Calculated properties

Calculations on N on O's site near the interface of amorphous HfO2 on amorphous InGaZn4O7 (2.7 Å into the amorphous InGaZn4O7 from interface 1) with HSE06 (remark: one site in one model; shallow levels aren't counted; includes a wider rearrangement of the stack) yield a stable charge state at the VBM of amorphous InGaZn₄O₇ of 3 e and a q(EF = E_CBM), a-InGaZn₄O₇ of -1 e.

Calculations on O-vacancy defect near the interface of an amorphous Al₂O₃ film on amorphous InGaZn₄O₇ (mixed Al/In/Zn coordination (1/1/1), 0.2 Å inside a-InGaZn₄O₇ from interface 2) with HISS (remark: one site in one model; shallow levels aren't counted; a lower structure may be missing) yield a stable charge state at the VBM of amorphous InGaZn₄O₇ of 2 e and a q(EF = E_CBM), a-InGaZn₄O₇ of 0.00 e.